Computed values

Compound & Symmetry & Functional & Result \\
\hline
orthorhombic Cs2VSe3 & Cmcm & r2SCAN+rVV10 & hole mass (along c) 5.0 m_e \\
LaNI & C2/m & r2SCAN+rVV10 & hole mass (along a) 0.34 m_e; hole mass (along b) 2.2 m_e; hole mass (normal to the ab plane) 18 m_e \\
TlCuScF6 & C2 & r2SCAN & hole mass (at 14° from [10−1]) 30 m_e \\
orthorhombic ordered Na0.75Li0.25Br & Cmmm & r2SCAN+rVV10 & hole mass (along c) 2.1 m_e; hole mass (along b) 2.2 m_e; hole mass (along a) 2.4 m_e \\
triclinic C13H12BF2N3 & P-1 & r2SCAN+rVV10 & hole mass (at 4° from a) 2.0 m_e; hole mass (at 10° from [01−1]) 24 m_e \\
tetragonal MgOs2O6 & P4_2/mnm & r2SCAN & hole mass (in the ab plane) 1.6 m_e; hole mass (along c) 24 m_e \\
LiHoF4 & I41/a & r2SCAN & hole mass (in the ab plane) 15 m_e; hole mass (along c) 6.5 m_e \\
tetragonal BaTeO4 & I4_1/a & r2SCAN & hole mass (in the ab plane) 11 m_e; hole mass (along c) 13 m_e \\
RbGe2Br5 & Cmcm & r2SCAN+rVV10 & hole mass (along a) 0.21 m_e; hole mass (along c) 1.3 m_e; hole mass (along b) 6.3 m_e \\
monoclinic CdGa2I2Br2 & C2/m & r2SCAN+rVV10 & hole mass (along b) 0.64 m_e; hole mass (along c) 0.71 m_e; hole mass (normal to the bc plane) 1.9 m_e \\
monoclinic RbNa2PtF8 & P2/m & r2SCAN & hole mass (along a) 4.5 m_e; hole mass (along c) 14 m_e; hole mass (along b) 37 m_e \\
hexagonal SnAt2 & P6_3mc & r2SCAN+rVV10 & hole mass (in the ab plane) 0.88 m_e; hole mass (along c) 0.32 m_e \\
hexagonal K2RhO3 & P6_3/mcm & r2SCAN & hole mass (along c) 2.6 m_e \\
LiSn2F5 & Cc & r2SCAN & hole mass (at 4° from a) 1.0 m_e; hole mass (along b) 2.4 m_e; hole mass (at 4° from the normal to the ab plane) 13 m_e \\
triclinic C9H12O4 & P-1 & r2SCAN+rVV10 & hole mass (along a) 2.9 m_e; hole mass (at 6° from c) 5.0 m_e \\
CaY2O4 & Pnma & r2SCAN & hole mass (along a) 1.9 m_e; hole mass (along c) 5.3 m_e; hole mass (along b) 6.3 m_e \\
orthorhombic ordered TlSe0.5S0.5 & Fmmm & r2SCAN+rVV10 & hole mass (along b) 0.26 m_e; hole mass (along c) 0.66 m_e; hole mass (along a) 1.1 m_e \\
orthorhombic RbBaPdF6 & Imma & r2SCAN & hole mass (along a) 0.71 m_e \\
α-CsHF2 & - & r2SCAN & hole mass (in the ab plane) 5.1 m_e; hole mass (along c) 5.4 m_e \\
K2Ge3As3 & Pnnm & r2SCAN+rVV10 & hole mass (along c) 2.1 m_e; hole mass (along b) 4.7 m_e; hole mass (along a) 5.1 m_e \\
orthorhombic CaSi & P2_12_12_1 & r2SCAN & hole mass (along b) 0.74 m_e; hole mass (along a) 0.86 m_e; hole mass (along c) 1.1 m_e \\
triclinic C14H16N2O3 & P-1 & r2SCAN+rVV10 & hole mass (at 3° from a) 2.0 m_e; hole mass (at 20° from the normal to the ac plane) 8.3 m_e \\
Cs3Nd2TbTe6 & C2/m & r2SCAN+rVV10 & hole mass (along a) 0.39 m_e; hole mass (along b) 0.39 m_e; hole mass (normal to the ab plane) 2.5 m_e \\
rhombohedral BiMn2InO6 & R3 & r2SCAN+U & hole mass (in the ab plane) 0.70 m_e; hole mass (along c) 1.0 m_e \\